{"formula": "wurtzite AlN", "sg": "P63mc, #186", "case": "Zn_Al-Zn_Al associate, charge -1, spin 1/2, about Cs symmetry, nucleus: Al with 4 N at 1.86 to 1.90 Å, 1.86 Å from the atom with the most spin, mean of 2 alike", "xc": "PBEsol on HSE06 geometries", "²⁷Al quadrupolar coupling constant [MHz]": 3.07, "net unpaired spin inside the atomic Voronoi polyhedron [electrons]": 0.001}